Simulation summary

Formula & Symmetry & Case & Functional & Remark & Result & measured \\
\hline
ordered InSe₀.₅S₀.₅ & - & 2D sheet & SCAN & - & m_h* (harmonic average over directions) 4.517 m₀ & - \\
BiSbSe₃ & - & 2D sheet & DFT (PBE) & - & m_h* (harmonic average over directions) 0.995 m₀ & - \\
monoclinic ordered Sc₀.₅In₀.₅N & #12 & +0.8% [001] uniaxial strain & DFT-LDA & - & m_h* (harmonic average over directions) 0.522 m₀ & - \\
BaCaSn2O6 & P4/mmm & - & AM05 & doubtful & m_h* (harmonic average over directions) 1.708 m₀ & - \\
monoclinic CaInN₂Tl & #8 & - & DFT (PBE) & - & m_h* (harmonic average over directions) 0.532 m₀ & - \\
AlGaIn₂Se₆ & - & 2D sheet, isotropic in-plane strain of +6% & DFT (PBEsol) & - & m_h* (harmonic average over directions) 0.606 m₀; E_strain 29.74 meV/atom; average in-plane stress (tensile positive) 1.638 N/m & - \\
tetragonal BaCaO₆Ti₂ & #121 & lattice parameters set to SrCaTi₂O₆ values & DFT (PBEsol) & doubtful & m_h* (harmonic average over directions) 1.125 m₀ & - \\
B3NP2 & P3m1 & - & GFN1-xTB (tight binding) & - & m_h* (harmonic average over directions) 0.368 m₀; Voigt–Reuss–Hill shear modulus 141.8 GPa; Hill-averaged Young's modulus 348.4 GPa; C11 392.5 GPa; C12 127.8 GPa & - \\
Li2GeMoO6 & R-3 & at 2 GPa & rSCAN & - & m_h* (harmonic average over directions) 1.944 m₀ & - \\
γ-silicon nitride & - & under biaxial strain of -1.6% in the (110) plane & BLYP & doubtful & m_h* (harmonic average over directions) 0.697 m₀ & - \\
hexagonal ordered Ge₁.₅Si₁.₅N₄ & #174 & - & LAK & doubtful & m_h* (harmonic average over directions) 5.834 m₀ & - \\
monoclinic O₅SbTa & #6 & - & DFT (PBE) & - & m_h* (harmonic average over directions) 2.037 m₀ & - \\
monoclinic AlAs₃GaIn & #8 & -0.5% [001] uniaxial strain & PBEsol+D3 & - & m_h* (harmonic average over directions) 0.114 m₀ & - \\
tetragonal CdF₆Pb₂ & #139 & - & DFT (PBE) & - & m_h* (harmonic average over directions) 1.098 m₀ & - \\
Sr2HfTiO6 & P4/m & - & DFT (PBEsol) & - & m_h* (harmonic average over directions) 1.211 m₀ & - \\
monoclinic CdMgO₈W₂ & #3 & under uniaxial strain of +3.6% in the [001] direction, other dimensions fixed & MS2 & doubtful & m_h* (harmonic average over directions) 1.893 m₀ & - \\
rhombohedral Al₃As₂InP₂ & #160 & under biaxial strain of -2.25% in the (0001) plane & DFT (PBEsol) & - & m_h* (harmonic average over directions) 0.281 m₀; E_strain 12.00 meV/atom; average in-plane stress (tensile positive) -3.814 GPa & - \\
monoclinic ordered Mg₀.₅Zn₀.₅O & #8 & - & DFT (PBEsol) & - & m_h* (harmonic average over directions) 0.822 m₀ & - \\
Na4TeO5 & P-1 & - & DFT (PBE) & doubtful & m_h* (harmonic average over directions) 7.725 m₀ & - \\
Te2Ta2O9 & Fdd2 & on the lattice of Te2V2O9 & DFT (PBEsol) & - & m_h* (harmonic average over directions) 1.395 m₀ & - \\
orthorhombic Ta₂O₅ (tantalum pentoxide) & #65 & under biaxial strain of -1.5% in the (010) plane & LAK & - & m_h* (harmonic average over directions) 1.984 m₀ & - \\
InAlPAs & Pmm2 & - & DFT (PBEsol) & - & m_h* (harmonic average over directions) 0.181 m₀ & - \\
hexagonal SiO₂ (silica) & #180 & -3.6% [11̄00] uniaxial strain & GLLB-SC & doubtful & m_h* (harmonic average over directions) 3.166 m₀ & - \\
tetragonal Hf₂O₈SiZr & #119 & under biaxial strain of +1.5% in the (001) plane & r2SCAN meta-GGA & - & m_h* (harmonic average over directions) 3.366 m₀; E_strain 5.730 meV/atom; average in-plane stress (tensile positive) 5.384 GPa & - \\
cubic MgO₈Sc₄Zn & #216 & - & rev-vdW-DF2 & - & m_h* (harmonic average over directions) 1.070 m₀ & - \\
monoclinic ordered Hf₀.₂₅Ti₀.₇₅O₂ & #8 & - & GFN1-xTB (tight binding) & doubtful & m_h* (harmonic average over directions) 3.259 m₀ & - \\
SnMgGe2N4 & Cm & +2.4% biaxial strain in the (001) plane, other dimensions held & DFT (PBEsol) & doubtful & m_h* (harmonic average over directions) 0.912 m₀ & - \\
rhombohedral Pb₄S₅Sb₂Te₂ & #166 & -0.8% [11̄00] uniaxial strain & vdW-DF-cx & doubtful: the gap is so narrow that the bands may be inverted & m_h* (harmonic average over directions) 0.101 m₀ & - \\
orthorhombic F₂HP & #19 & under biaxial strain of -0.75% in the (001) plane & r2SCAN+D3(BJ) & - & m_h* (harmonic average over directions) 1.105 m₀; E_strain 0.525 meV/atom; average in-plane stress (tensile positive) -0.252 GPa & - \\
anatase (titanium dioxide) & - & - & optB86b-vdW & - & m_h* (harmonic average over directions) 1.437 m₀ & hole mass 0.8 m_e (anatase) \\
trigonal S₈Se₂Sn₄Zr & #156 & - & WC & - & m_h* (harmonic average over directions) 0.557 m₀ & - \\
Ruddlesden–Popper O₇Sr₃Ti₂ & - & -0.8% [110] uniaxial strain & optB88-vdW & - & m_h* (harmonic average over directions) 1.431 m₀ & - \\